Computed values

Ir1 Rh4, (110)-cut slab, slab thickness ca. 8 Å, Miller indices {210} in the underlying cubic lattice, Co substitution at the outermost Rh positions
functional: PBEsol
density of states within about 0.2 eV of the Fermi level: 1.621 states/eV per atom
spin polarisation near the Fermi level: -25.13 %
largest spin moment on one atom: 1.854 μB

CaLaAsSe [R3m], (11-20) surface, 10.7 Å film
functional: PBEsol
surface energy: 1.04 J/m²

Cu1 F6 Sb1 [Fm-3m], neutral interstitial Cu (Cu<sub>i</sub>), supercell size: 32 atoms
functional: r²SCAN
density of states within about 0.4 eV of the Fermi level: 0.157 states/eV per atom
net spin moment of the cell: 0.000 μB
largest spin moment on one atom: 0.000 μB

Li2BF5 [Fddd], Si substituting for B, 1 in 4
functional: PBEsol
remark: doubtful: it relaxed to a cell whose proportions differ from the given one's by over 8%
net spin moment of the cell: 1 μB
largest spin moment on one atom: 0.113 μB

Bi1 Cu2 In1 Se4 [I-42m], Cd-on-Bi substitution (Cd<sub>Bi</sub>), 1 out of 4
functional: r²SCAN
substitution energy: -1.12 eV

Al5 Co2 Ir2 Ni1, (110)-cut slab, ~8 Å slab cut parallel to {101} of the tetragonal parent structure, with Ag occupying the outermost Al sites
functional: LDA
calculated band gap: 0.00 eV

Eu2 O2 S1 [P-3m1], (10-11)-oriented surface, 8.9 Å thick layer
functional: PBEsol
density of states within about 0.2 eV of the Fermi level: 1.588 states/eV per atom
spin polarisation near the Fermi level: 99.99 %
largest spin moment on one atom: 6.151 μB

MoRh7 [Fm-3m], neutral Mo-on-Rh antisite (next to 2 Mo and 10 Rh), 32-atom cell, Rh-rich
functional: HSE06
remark: doubtful: it includes the strain energy of another functional's geometry
defect formation energy: 0.50 eV